| compound | symmetry | case | theory | remark | result |
|---|---|---|---|---|---|
| CdHg3ZnTe5(11-20) | R3m | t_film = 9.1 Å | HSE06 | - | electron affinity 3.87 eV |
| 1T-SiTe2 | P-3m1 | arsenic replacing tellurium (As(Te)), 1 out of 36 | r2SCAN+rVV10 | doubtful: it includes the strain energy of another functional's geometry | ΔE_sub 0.60 eV |
| NiAl2(100) | I4/mmm | t_film = 4.0 Å | r2SCAN | - | electronic DOS in a window of about ±0.2 eV centered on the Fermi energy 0.559 states/eV per atom |
| Cd3Zn4O7 | Cm | Ni substituting for Zn (site 4 of 4), 1 in 8 | B1WC | - | calculated largest eigenvalue gap in the neighborhood of the Fermi level 0.659 eV; calculated occupied-unoccupied gap 0.659 eV; total magnetic moment per cell 2.017 μB; maximum site-projected spin moment 1.660 μB |
| Rb2InBiCl6 | R3 | - | HSE06 | - | mean atomic volume 36.3 Å³ per atom |
| ZrSe2 | C2/m | - | vdW-DF3-opt2 | - | mean atomic volume 21.3 Å³ per atom |
| Ti2Co2Pd | P4/mbm | (101) surface, 5.3 Å film | r2SCAN | - | electronic DOS in a window of about ±0.2 eV centered on the Fermi energy 0.702 states/eV per atom |
| TiNb2Cu | P4mm | - | HSE06 | - | calculated Eg 0.00 eV |
| Mo2PtPd6(100) | C2/m | t_film = 11.0 Å | WC | - | work function 4.45 eV |
| Mg3Y3CuZnGa | P3 | neutral magnesium-site vacancy (V(Mg)), supercell size: 27 atoms, reference: pure elements | LDA | doubtful: it includes the strain energy of another functional's geometry | formation enthalpy 1.92 eV |
| Mg3Zr | P4/mmm | neutral magnesium-on-zirconium antisite (Mg(Zr)), supercell of 32 atoms, under zirconium-rich conditions | PBEsol | - | formation enthalpy 0.18 eV |
| YScCSe | P6_3mc | - | HSE06 | - | calculated Eg 0.35 eV |
| Ni4Al | I4/m | - | PET-OMat-S (machine-learned potential) | - | bulk modulus B0 187 GPa |
| MgNi4Zn | F-43m | neutral nickel-on-zinc antisite (Ni(Zn)), supercell size: 24 atoms, reference: pure elements | PBEsol | - | formation enthalpy 0.71 eV |
| SrZnOTe(100) | Cmc2_1 | t_film = 6.4 Å | MACE-MPA-0+D3(BJ) (machine-learned potential) | - | specific surface energy 0.66 J/m² |
| LaRhNiSi2(100) | I-4m2 | t_film = 8.1 Å | r2SCAN | - | work function 3.96 eV |
| VNbO4 | C2/c | neutral oxygen-site vacancy (v(O)) (3-fold site), 24-atom host supercell | TASK | - | total magnetic moment per cell 8 μB; maximum site-projected spin moment 2.375 μB |
| Ti2Co2NiSi4 | P-3m1 | - | HSE06 | - | calculated Eg 0.00 eV |
| Mg3MnO4 | Pmmm | fluorine replacing oxygen (F(O)) (site 1 of 3), 1 out of 16 | HSE06 | doubtful | total magnetic moment per cell 0.250 μB; maximum site-projected spin moment 4.530 μB |
| TaPtAl | F-43m | - | PBEsol | - | calculated minimum direct energy gap 0.557 eV |
| Zn26Cd | C2/m | - | LDA | - | electronic DOS in a window of about ±0.4 eV centered on the Fermi energy 0.205 states/eV per atom |
| blue gold (AuIn2) | - | hafnium replacing indium (Hf(In)), 12.5% Hf doping | LAK | - | electronic DOS in a window of about ±0.4 eV centered on the Fermi energy 0.401 states/eV per atom |
| In8BiAs9 | P1 | dopants on nearby sites | LDA | doubtful: it includes the strain energy of another functional's geometry | defect–defect interaction energy (negative if attractive) -0.001 eV |
| Ti2PBi | P6_3/mmc | carbon replacing phosphorus (C(P)), 1 out of 8 | HSEsol | - | electronic DOS in a window of about ±0.4 eV centered on the Fermi energy 0.418 states/eV per atom |
| Mn2Ga5 | P4/mbm | (100) surface, 4.3 Å film | PBEsol+DMFT | - | largest persistent d-electron local moment in the paramagnet 3.395 μB; maximum instantaneous local moment of a d shell 3.572 μB |
| Pb3SeTe2 | Pmmn | - | HSE03 | - | calculated Eg 0.88 eV |
| Ga7AlP2Sb6 | R3m | - | r2SCAN | - | E_form -0.25 eV per atom |
| Fe3Co3Ga2 | Pmmm | - | PBEsol | - | bulk modulus B0 196 GPa |
| AgCu8(0001) | R-3 | t_film = 12.5 Å | PBEsol | - | specific surface energy 1.70 J/m² |
| Sc5HfN6(010) | C2/m | t_film = 9.5 Å | HSE03 | doubtful: it includes the strain energy of another functional's geometry | specific surface energy 2.86 J/m² |
| Ti3TaNb3C7 | R3m | N substituting for C (site 5 of 7), 4.76% N | r2SCAN | - | unit-cell parameter a 3.123 Å; cell parameter along the c axis 53.47 Å; mean dopant–neighbour distance over the 6 closest atoms 2.231 Å; ΔV/V (per-atom volumes) -0.219 % |
| CoPt4Ni3Si4 | Pm | neutral hydrogen at an interstitial site (H(i)), 24-atom host supercell | OFR2 | - | electronic DOS in a window of about ±0.4 eV centered on the Fermi energy 0.263 states/eV per atom |